- the gas-phase reaction HfCpCl3 + cyclo[CH2SiH2CH2SiH2] → Hf(CH2SiH2CH2SiH2(cyclo[CHCHCHCHCH]))Cl3, second reactant: a molecular model of a carbosilane ring of two Si; surface modeled: a low-k organosilicate: transition-state theory with Eckart tunneling on PW6B95-D3(BJ)//ωB97X-D3(BJ) (remark: not checked against measurements; another of the model's groups binds in the highest saddle, which may lie too low) log10 k_HPL at 100 °C (k in cm³/molecule/s) -42.9, log10 k_HPL at 200 °C (k in cm³/molecule/s) -37.3, log10 k_HPL at 300 °C (k in cm³/molecule/s) -33.6, log10 k_HPL at 400 °C (k in cm³/molecule/s) -30.9
- gaseous C6H5I, name: iodobenzene: G0W0@ωB97X-D3(BJ)//ωB97X-D3(BJ) binding energy of occupied level 1 counted down from the HOMO, degenerate levels counted once 8.8 eV, binding energy of occupied level 2 counted down from the HOMO, degenerate levels counted once 9.6 eV, binding energy of occupied level 3 counted down from the HOMO, degenerate levels counted once 9.8 eV, binding energy of occupied level 4 counted down from the HOMO, degenerate levels counted once 10.6 eV, binding energy of occupied level 5 counted down from the HOMO, degenerate levels counted once 11.8 eV, binding energy of occupied level 6 counted down from the HOMO, degenerate levels counted once 12.7 eV
- Nb (Im-3m), S on Nb's site at the 1/2⟨111⟩ edge dislocation, Burgers vector 1/2⟨111⟩, line along ⟨112⟩, glide plane (110), one defect per 8.0 Å of line: r2SCAN on PBEsol geometries (remark: this method missed its lab check in other metals) defect–dislocation interaction energy, with attraction counted as positive 1.32 eV
- SiO₂ (amorphous, surface OH: 4.1 nm⁻²), band of the antisymmetric C-H stretch of CH2 bonded to C and N (the higher in wavenumber of 2 such; one mode per cell) at the reacting site before the step O-H* + (O)2Hf(NEtMe)2* → (O)3Hf(NEtMe)* + HNEtMe (earlier: Hf(NEtMe)4 binds at O-H and loses NEtMe as HNEtMe, then the grafted group loses NEtMe as HNEtMe to another O-H), 1.5 nm² cell: PBEsol (remark: such values missed their lab check in r2SCAN+rVV10; one small patch, and a learned potential made the glass) vibrational frequency in the harmonic approximation 2966 1/cm
- Si₄O₅N₂ in non-crystalline form, one Xe atom, at one cell's bottleneck, in a ring of 8 Si, 1 N and 7 O atoms, centred 1.84 Å from the nearest atom of the undisturbed glass, closest contact Xe to O 2.61 Å: r2SCAN+rVV10 (remark: not checked against measurements; a learned potential made the glass) activation energy for permeation, from the gas phase to the top of the easiest path through the glass 4.99 eV, E_TS − E_min for diffusion (TS: highest point of the easiest path through the glass, min: lowest-energy site) 4.73 eV, zero-point contribution to the permeation barrier 0.02 eV
- cubic gallium phosphide (No. 216), Zn_Ga substitutional defect in the Ga core of a pure-edge Lomer dislocation, Burgers vector 1/2⟨110⟩, line along ⟨110⟩, glide plane (001), core structure: 5/7 ring, one defect per 15.4 Å of line: r2SCAN (remark: this method missed its lab check in Si; may be much too strong, as the cell's other dislocations add to the shear; includes the potential of a charged line, which depends on the cell; the crystal between the cell's cores is strongly sheared) defect–dislocation binding energy at E_F = E_V + 0.34 eV, positive for attraction 0.31 eV, defect–dislocation binding energy at E_F = E_V + 1.14 eV, positive for attraction 0.06 eV
- outward migration of Si at the γ-TiAl(110) surface with Al termination, indices of the four-atom cell, 1.5 Si atoms/nm², from its most stable site 2.15 to 5 Å deep to that up to 2.15 Å deep: RPBE on rescaled rev-vdW-DF2 geometries (remark: not checked against measurements; a whole plane shifted sideways, so it may depend on the slab's size; metastable, as a structure with a displaced host atom lies over 1 eV lower; the saddle leads to a state with a displaced host atom; not the effective barrier, as the route passes a lower minimum that would trap the atom) saddle-point energy relative to the initial site, ZPE not included 0.11 eV
- decomposition of SiH₃CH₃* to SiH₂CH₃* + H* over silicon-terminated CoSi₂(111) with preadsorbed chlorine (9.9 atoms/nm²), 1.12 nm² cell: r2SCAN+rVV10//rev-vdW-DF2 (remark: the same calculation in rev-vdW-DF2 missed its lab check on clean surfaces' barriers; the layer has a lower arrangement that the search missed; the surface itself rearranges; the layer rearranges into a higher form than its reference, and a lower one may exist; may include a further rebuilding of the surface) apparent activation barrier, referenced to the gas-phase reactant 2.09 eV
- reaction Zr(N(CH3)2)3(Cp)* → Zr(N(CH3)2)3* + (Cp)* on Si-terminated ZrSi2(021) (axes c < a < b): harmonic transition-state theory on rev-vdW-DF2 (remark: this method missed its lab check on barriers; the path may rise further; only an estimate, as no saddle converged) log10 k_fwd (s⁻¹) at 200 °C 4.2, log10 k_fwd (s⁻¹) at 300 °C 6.0, log10 k_fwd (s⁻¹) at 400 °C 7.3, 300 °C reverse rate constant per site at unit coverages, log10(k/s⁻¹) 0.4, log10 of the reactive uptake coefficient per gas-surface collision at T = 300 °C -3.4
- bare RuAl(110) surface, ordered monolayer of the thiol C11H22S (R-SH → RS* + ½ H2, R = undec-10-enyl), 5.32 molecules per nm², 2 per cell: rev-vdW-DF2 (remark: r2SCAN+rVV10's magnetism here may be an artefact) number of gauche dihedrals in the tail chains 0 per cell, avg. no. of bonds to substrate 2 per molecule, mean bond length between adsorbate S and surface Ru 2.35 Å
- orthorhombic rhodium silicide (No. 62), C in an interstitial position, under 1 bar each of CH4 and H2, if no compound forms: r2SCAN+rVV10 on rescaled r2SCAN geometries (remark: not checked against measurements) log10 of the carbon solubility (atoms per host atom) at 100 °C -50.4, log10 of the carbon solubility (atoms per host atom) at 400 °C -25.7, log10 of the carbon solubility (atoms per host atom) at 800 °C -13.9
- one Pb atom on free-standing monolayer 1T-PtS2 with two S vacancies, one in each face and as close as they can be: rev-vdW-DF2 on r2SCAN+rVV10 geometries (remark: the same calculation in r2SCAN+rVV10 missed its lab check; the empty opening is metastable) most favourable site energy, adatom on the perfect sheet taken as zero -2.12 eV, energy change from an adatom on the pristine sheet to the transition state for crossing the sheet 0.02 eV
- bare θ-TaN(0001), ending in Ta, ordered monolayer of the carboxylic acid C19H38O2 (R-COOH → RCOO* + ½ H2, R = octadecyl), 5.38 molecules per nm², 2 per cell: optB88-vdW on rev-vdW-DF2 geometries (remark: not checked against measurements; noisy by about 0.05 eV) work function of the surface without the monolayer 5.26 eV
- AlCp adsorbed on Al/Cu-terminated θ-CuAl2(101): detailed balance with unit sticking on r2SCAN+rVV10//rev-vdW-DF2 (remark: the same calculation in rev-vdW-DF2 missed its lab check on binding energies) log10 k_des (s⁻¹) at 200 °C -4.6, log10 k_des (s⁻¹) at 300 °C -1.1, log10 k_des (s⁻¹) at 400 °C 1.3
- N impurity at the bcc-W Σ19(116)[11̄0] STGB, one solute atom per 0.62 nm²: r2SCAN (remark: only its sign was checked against measurements; the host has moments that may be an artifact) Rice-Wang strengthening energy per solute atom (positive = strengthening, negative = embrittling), solute in its most stable site on either fracture surface -1.10 eV, work of separation with solute minus that without, per area (solute at the most stable site of either fracture surface) -0.28 J m⁻²
- individual Ta atom on the (0001) surface of Zr: RPBE (remark: the same calculation in r2SCAN+rVV10 missed its lab check on metal adatoms; the program warned about an electronic state; the slab's magnetism may be an artefact) E_ads (vs. isolated atom, negative = bound) -5.178 eV
- an O vacancy near the interface of amorphous HfO2 on amorphous SiO2, 2.0 Å into the amorphous HfO2 from interface 1: HISS (remark: one site in one model; a metastable level in HSE06; the defect moves or rebonds away from this site; a nearby site is lower; a lower state of another sort isn't counted; a lower structure may be missing; the same calculation in HSE06 missed its lab check) ε(+2/+1) − E_VBM, a-HfO₂ 4.97 eV
- wurtzite polymorph of GaN with As substituting for 4.17 of every 100 anions, stress-free, Ga48N46As2 cell: HSE06 (remark: not checked against measurements) unit-cell edge length a 3.218 Å, c lattice parameter 5.231 Å
- CF₂ on GaN(101̄0) capped by one F per surface Ga and one H per surface N, coverage 1.01 per nm², intact: r2SCAN+rVV10 (remark: at best metastable, as a reacted form is lower in r2SCAN+rVV10; a bond of the surface opens) adsorbate net charge from Bader analysis -0.13 e, shift in the local vacuum level above the surface upon adsorption 0.39 eV
- cubic nickel disilicide (No. 225), substitutional vanadium impurity at the Ni site: r2SCAN (remark: not checked against measurements) heat of solution of vanadium (references: bulk V and bulk Ni) 1.12 eV
- otherwise H-terminated Si(110), band of the rock of CH3 bonded to Si (mixed with the wag of SiH2 bonded to C and Si; Si-C stretch of CH3 bonded to Si; the lower in wavenumber of 2 such; one mode per cell) at the reacting site after the step SiH3CH3(g) → SiH2CH3* + H* (at two bonded surface atoms (bare Si and bare Si)), 1.3 nm² cell: PBEsol (remark: not checked against measurements; the product may have lower forms) infrared intensity per cell for polarization perpendicular to the surface 11 km/mol
- dangling bond on a Si atom back-bonded to three Si atoms, with H added, near the interface between HfSiO₄ and Si(001), 0.7 Å into the Si from interface 1, the upper (001) face of Si against HfSiO4: r2SCAN (remark: one site in one model; this method missed its lab check) Si-H bond length, charge state 0 1.484 Å, ω_e of the Si-H stretch, charge state 0 2224 1/cm, anharmonic silicon-hydrogen stretching wavenumber, charge 0 2161 1/cm, harmonic Si-D stretching-mode wavenumber in the 0 charge state 1600 1/cm, anharmonic Si-deuterium stretching vibrational frequency in the 0 charge state 1567 1/cm
- α-In₂Se₃-structured AlInSeTe₂ monolayer ordered Te-Al-Se-In-Te from its bottom face, the polar form is the one with its fourfold metal below, in a form with sixfold metals and the middle anion centred (AbCaB), on its own relaxed lattice: PBEsol (remark: not checked against measurements; the gap closes away from the polar form, so it's sensitive to the k-mesh) total energy referenced to the polar state 277.71 meV per 5-atom cell
- hydroxylated monoclinic ZrO2(-111), with 2.3 terminal OH, 2.3 bridging OH and 2.3 H2O per nm², reaction O-H* + Si2Cl6 → O-Si(SiCl3)Cl2* + HCl (first ligand exchange; SiCl3 = trichlorosilyl), 1.33 nm² cell: r2SCAN+rVV10 (remark: other bonds change too; the saddle covers only a later part of the step; so low a frequency is only rough) lower limit for the imaginary reaction-coordinate frequency of the activated complex 45 1/cm
- hexagonal La2O3 (P-3m1), Al on La's site next to N on O's site, charge +2, spin 1/2, on the O site with 4 La at a mean 2.39 Å, about C1 symmetry, nucleus: La with 6 O at 2.31 to 2.70 Å and 1 N at 2.65 Å, 2.65 Å from the atom with the most spin: PBEsol on HSE06 geometries (remark: the isotropic part lacks core polarization) isotropic HFCC for lanthanum-139 -4.47 MHz, b(¹³⁹La) (A∥ = a_iso + 2b) 3.88 MHz
- volume diffusion of hydrogen in ruthenium: RPBE+D4 (remark: the same calculation in r2SCAN missed its lab check) total activation energy for diffusion 0.53 eV
- clean Co(0001) surface, surface Co atom (bonded to 9 Co, and to N of the adsorbate; 0.2 Å above the adsorbate-free surface's top heavy atom; one of 2 alike) beside intact adsorbed N2O, coverage 1.19 per nm²: r2SCAN ΔSCF on r2SCAN+rVV10 geometries (remark: at best metastable, as a reacted form is lower; about the mean of a spin-split line) Co 2p3/2 core-level shift with respect to the substrate line -0.06 eV, initial-state Co 2p3/2 chemical shift referenced to the substrate signal -0.02 eV, final-state contribution to the Co 2p3/2 core-level shift relative to the substrate peak -0.04 eV
- SiO₂/4H-SiC(112̄0) system with nitrogen incorporation, N atom (bonded to 1 H at 1.03 Å and 3 Si at 1.88 to 1.90 Å; bonded to the added H; 0.8 Å into the 4H-SiC from the interface) at interstitial H (charge +1; at the interface) in a stack: r2SCAN ΔSCF on HSE06 geometries (remark: atoms' shifts narrowly missed their lab check; one small model of the interface) N 1s chemical shift relative to the same atom in the absence of the defect 2.86 eV
- 3C-silicon carbide (No. 216), substitutional N impurity at the C site next to a substitutional B impurity at the C site, 3C polytype, charge +1, spin 1/2, about Cs symmetry, nucleus: B with 4 Si at 1.91 to 1.98 Å, part of the defect and with the most spin: HSE06 (remark: in a test radical the isotropic part was over 25% off the all-electron value) smallest-magnitude ¹¹B A-tensor principal component -15.5 MHz, boron-11 HFC principal value (second largest in magnitude) -16.2 MHz, largest-magnitude principal value of the ¹¹B hyperfine tensor 53.6 MHz, part of the ¹¹B hyperfine constant a_iso due to core-electron spin polarization -30.0 MHz
- Al₃O₃N in non-crystalline form, reaction Al-N + NH3 → Al-NH2 + H-N of one molecule with one Al-N bond, at one 1.92 Å bond picked as typical, with the attacked Al bonded to 2 O and 2 N, and the leaving N to 4 Al at angles of 100°, 101° and 113° to the bond: PBE0-D3(BJ) on r2SCAN+rVV10 geometries (remark: barely checked against measurements; a learned potential made the glass; other bonds change too; probably about 0.2 eV too low, to judge by coupled cluster on molecules; the search is unsure in glasses with a metal; includes a lasting rearrangement of the glass) transition-state energy relative to the gas-phase molecule and pristine glass 3.21 eV
- HfZrO4 (Pc), W on Hf's site next to Y on Hf's site, polar orthorhombic phase, Hf and Zr in alternate (001) planes, charge 0, spin 1/2, about C1 symmetry, nucleus: W with 7 O at 1.89 to 2.25 Å, part of the defect and with the most spin: r2SCAN on HSE06 geometries (remark: transition-metal guests' couplings missed their lab check; the orbital term is left out, and may be large; the isotropic part lacks core polarization; in a test radical the isotropic part was over 25% off the all-electron value) b(¹⁸³W) (hyperfine tensor with A∥ = a + 2b) -29.1 MHz
- cubic indium oxide, missing In atom next to a substitutional Mo impurity at the In site, on the In site with 6 O neighbours at a mean 2.19 Å and the In site with 6 O neighbours at a mean 2.19 Å, net spin 1 μB at charge +3 and 0 μB at charge +2: HSE06 (remark: one charge is never the lowest (negative U)) ΔQ (+3/+2) 3.49 amu^½ Å, max. atomic displacement, +3/+2 0.14 Å